According to DFT-r2SCAN, a B-for-Mg substitution in MgO (magnesium oxide) (relaxed off-site B configuration, -1 charge state) has a B displacement from the ideal lattice site of 0.67 Å.